DFT results

With r2SCAN ΔSCF, we obtain for an O atom (of a hydroxyl; neighbours Ga at 1.84 Å (which has 5 O), Zn at 1.93 Å (4 O); H at 0.993 Å; 0.99 Å from the defect) at interstitial H (charge +1; as a hydroxyl; nearest metals Zn at 2.5 Å, Ga at 2.5 Å, Ga at 2.6 Å, Zn at 2.6 Å and Ga at 2.7 Å) in amorphous In-Ga-Zn oxide (In:Ga:Zn = 1:4:1) (remark: a learned potential made the glass; without the cell's charged background, about 0.2 eV higher per unit of positive charge) a core-electron binding energy shift ΔCEBE of O 1s from the O mean in the defect-free film of 0.80 eV.

Calculations on an O atom (bonded to 2 Si at 1.61 to 1.63 Å with an angle of 149°; 3.4 Å from the defect's centre; 1.4 Å into the amorphous SiO2 from the interface) at an O vacancy (charge 0; 4.6 Å into the amorphous SiO2 from the interface) in a stack of monoclinic HfO2(001)/amorphous SiO2 stack with HSE06 ΔSCF (remark: atoms' shifts narrowly missed their lab check; one small model of the interface; includes this model's interface dipole) yield an O 1s BE shift vs. the mean BE inside defect-free m-HfO2 of 1.37 eV.

With PBEsol ΔSCF on HSE06 geometries, we obtain for an O atom (bonded to 4 Al at 1.75 to 2.22 Å; 3.0 Å from the defect's centre; 2.2 Å into the amorphous Al2O3 from the interface) at an O vacancy (charge +2; 3.0 Å into the amorphous Al2O3 from the interface) in a stack of ZrO2 on Al2O3 (both amorphous) (remark: atoms' shifts narrowly missed their lab check; one small model of the interface; includes a wider rearrangement of the stack; includes this model's interface dipole) an O 1s BE shift (reference: mean peak position inside the amorphous ZrO2, defect absent) of 1.98 eV, an O 1s core-level shift in the initial-state approximation, relative to the average for atoms inside the amorphous ZrO2 in the absence of the defect of 0.89 eV and a core-hole screening part of the oxygen 1s XPS peak shift from the mean position inside the defect-free amorphous ZrO2 layer of 1.09 eV.

With PBEsol ΔSCF on r2SCAN geometries, we obtain for an O atom (bonded to 3 Hf at 2.03 to 2.08 Å; 0.2 Å from the defect's centre; 4.2 Å into the monoclinic HfO2(010) from the electrode's outer plane) at an O vacancy (4.1 Å into the monoclinic HfO2(010) from the electrode's outer plane) in a stack of m-phase HfO2(010) film between TiN(001) contacts with 7.5 added oxygen atoms per square nanometer (remark: atoms' shifts narrowly missed their lab check; one small model of the interface; includes a wider rearrangement of the stack; atoms move off their sites; the defect has rebonded away from its first site; a lower structure may be missing) an O 1s CLS vs. the same atom with the defect absent of 0.75 eV, an initial-state part of the defect-induced O 1s BE shift (same atom, with vs. without the defect) of 0.02 eV and a final-state (screening) contribution to the O 1s binding energy shift relative to the same atom in the defect-free structure of 0.73 eV.

Calculations on an O atom (neighbours In at 2.09 Å (which has 5 O), In at 2.12 Å (6 O), In at 2.20 Å (5 O), In at 2.39 Å (5 O); 2.7 Å from the defect) at interstitial H (charge -1; as H on metal; nearest metals In at 1.8 Å, In at 2.3 Å, In at 2.4 Å, In at 3.6 Å and In at 3.7 Å) in amorphous ternary oxide containing indium and zinc in a mole ratio of 5 to 1 with HSE06 ΔSCF on r2SCAN geometries (remark: not checked against measurements; a learned potential made the glass; usually not the lowest form at this charge; includes a lasting rearrangement of the glass; without the cell's charged background, about 0.2 eV higher per unit of positive charge) yield a core-electron binding energy shift ΔCEBE of O 1s from the O mean in the defect-free film of 0.41 eV.

Calculations on a hydroxyl's O at interstitial H (charge +1) in amorphous ternary oxide containing indium and gallium in a mole ratio of 1 to 5 with LAK ΔSCF on r2SCAN geometries (remark: a learned potential made the glass; without the cell's charged background, about 0.2 eV higher per unit of positive charge; some sites include a lasting rearrangement of the glass) yield a chemical shift of the O 1s binding energy with respect to its average in the defect-free film, averaged over the 4 O atoms bound to 1 In and 2 Ga of 1.53 eV.

With LAK ΔSCF on r2SCAN geometries, we obtain for the O atom (of those within 4 Å) whose 1s level changes most at an O vacancy holding one H (charge +1) in amorphous In-Ga-Zn-O (In:Ga:Zn = 2:1:1) (remark: not checked against measurements; a learned potential made the glass; without the cell's charged background, about 0.2 eV higher per unit of positive charge; some sites include a lasting rearrangement of the glass) an O 1s BE shift vs. the defect-free film's O mean (average of 24 sites) of 0.26 eV, a XPS binding-energy shift of O 1s from the oxygen average in the defect-free film (lowest value among 24 sites) of -0.51 eV, an E_b(O 1s, highest of 24 sites) − E_b(O 1s, defect-free film mean) of 0.84 eV and a chemical shift of the O 1s binding energy with respect to its average in the defect-free film, averaged over the 5 O atoms bound to 3 In and 1 Ga of 0.48 eV.

Calculations on an O atom (neighbours Ga at 1.88 Å (which has 4 O), Ga at 1.96 Å (6 O), Ga at 2.12 Å (4 O), In at 2.24 Å (6 O); 2.52 Å from the defect) at an O vacancy holding two H (charge 0; as two H on metals; the missing O was bonded to 3 Ga; nearest metals Ga at 1.9 Å, Ga at 2.3 Å, Ga at 2.4 Å, Ga at 2.9 Å and Ga at 3.0 Å) in amorphous In-Ga oxide (In:Ga = 1:2) with LAK ΔSCF on r2SCAN geometries (remark: not checked against measurements; a learned potential made the glass) yield a core-electron binding energy shift ΔCEBE of O 1s from the O mean in the defect-free film of -0.10 eV.

With r2SCAN ΔSCF on HSE06 geometries, we obtain for an O atom (bonded to 2 Si at 1.61 to 1.68 Å with an angle of 148°; 3.4 Å from the defect's centre; 0.5 Å into the amorphous SiO2 from the interface) at a Si dangling bond (backed by two Si and one Ge) (charge -1; 0.6 Å into the Si0.75Ge0.25 from the interface) in a stack of nitrided SiO2 on Si0.75Ge0.25(110) strained in-plane to match Si (remark: atoms' shifts narrowly missed their lab check; one small model of the interface) an O 1s CLS vs. the same atom with the defect absent of -0.54 eV.

With LAK ΔSCF on r2SCAN geometries, we obtain for an O atom (neighbours Ga at 1.89 Å (which has 4 O), In at 2.25 Å (5 O), In at 2.35 Å (6 O), In at 2.36 Å (5 O); 2.48 Å from the defect) at an O vacancy holding one H (charge +1; as H on metal; the missing O was bonded to 4 In; nearest metals In at 2.0 Å, In at 2.2 Å, In at 2.2 Å, In at 2.3 Å and Ga at 3.3 Å) in amorphous In-Ga-Zn oxide (In:Ga:Zn = 3:2:1) (remark: not checked against measurements; a learned potential made the glass; without the cell's charged background, about 0.2 eV higher per unit of positive charge) a core-electron binding energy shift ΔCEBE of O 1s from the O mean in the defect-free film of -0.09 eV.

Calculations on a surface O atom (bonded to 3 La, and to Al of the adsorbate; 0.7 Å below the adsorbate-free surface's top heavy atom) beside the adsorbed product of the step O-H* + AlMe2(OiPr) → O-AlMe(OiPr)* + CH4 on hydroxyl-terminated hexagonal La2O3(0001) with a surface OH density of 10.0 nm⁻² (surface concentration Γ = 0.83 nm⁻²) with r2SCAN ΔSCF on r2SCAN+rVV10 geometries (remark: its lab check passed, but had no case like this; one of several forms of this termination; the surface is metastable, as it has a lower form; the substrate's O line converged slowly; the product may have lower forms; a little less sure, as it converged slowly) yield an O 1s CLS relative to the substrate component of 0.74 eV and an O 1s final-state shift vs. the substrate line of 0.61 eV.

Calculations on an O atom (bonded to 1 H at 0.97 Å and 3 In at 2.11 to 2.35 Å; bonded to the added H; 2.3 Å into the amorphous In2O3 from the interface) at an O vacancy with added NH (charge +5; spin moment 1 μB; 1.3 Å into the amorphous In2O3 from the interface) in a stack of HfO2 on In2O3 (both amorphous) with HSE06 ΔSCF (remark: atoms' shifts narrowly missed their lab check; one small model of the interface; the mean of any spin-split line; includes a wider rearrangement of the stack; atoms move off their sites; the passivant doesn't stay bonded at the defect) yield an O 1s BE shift (reference: mean peak position inside the amorphous In2O3, defect absent) of 2.48 eV.

With r2SCAN ΔSCF on HSE06 geometries, we obtain for an O atom (bonded to 2 Hf at 1.91 to 1.98 Å with an angle of 119°; 2.3 Å from the defect's centre; 0.2 Å into the amorphous SiO2 from the interface) at interstitial H (charge -1; 2.5 Å into the amorphous SiO2 from the interface) in a stack of Hf0.5Zr0.5O2 on SiO2 (both amorphous) (remark: atoms' shifts narrowly missed their lab check; one small model of the interface; includes this model's interface dipole) an O 1s BE shift (reference: mean peak position inside the amorphous Hf0.5Zr0.5O2, defect absent) of -1.07 eV.

With LAK ΔSCF on r2SCAN geometries, we obtain for an O atom (neighbours Ga at 1.92 Å (which has 4 O), Ga at 1.94 Å (4 O), Ga at 2.02 Å (4 O), Zn at 2.05 Å (4 O); 3.96 Å from the defect) at an O vacancy (charge +2; the missing O was bonded to 2 Ga and 1 Zn; nearest metals Ga at 2.0 Å, Ga at 2.1 Å, Zn at 2.5 Å, Ga at 3.3 Å and Ga at 3.4 Å) in amorphous ternary oxide containing gallium and zinc in a mole ratio of 1 to 1 (remark: not checked against measurements; a learned potential made the glass; without the cell's charged background, about 0.2 eV higher per unit of positive charge) a core-electron binding energy shift ΔCEBE of O 1s from the O mean in the defect-free film of 1.00 eV.

With LAK ΔSCF on r2SCAN geometries, we obtain for an O atom (neighbours Ga at 1.82 Å (which has 4 O), Ga at 1.85 Å (4 O), Zn at 1.97 Å (4 O)) in amorphous In-Ga-Zn-O (In:Ga:Zn = 1:2:1) (defect-free quenched configuration #5) (remark: not checked against measurements; a learned potential made the glass) a core-electron binding energy shift ΔCEBE of O 1s from the O mean in the defect-free film of 0.01 eV.

Calculations on an O atom (neighbours Zn at 1.91 Å (which has 4 O), Zn at 1.93 Å (4 O), Zn at 1.97 Å (4 O), In at 2.27 Å (6 O); 3.56 Å from the defect) at an O vacancy holding one H (charge +1; as H on metal; the missing O was bonded to 1 In and 3 Zn; nearest metals In at 1.8 Å, Zn at 2.1 Å, Zn at 2.2 Å, Zn at 2.2 Å and In at 3.3 Å) in amorphous In-Zn oxide (In:Zn = 1:3) with r2SCAN ΔSCF (remark: not checked against measurements; a learned potential made the glass; without the cell's charged background, about 0.2 eV higher per unit of positive charge) yield a core-electron binding energy shift ΔCEBE of O 1s from the O mean in the defect-free film of -0.26 eV.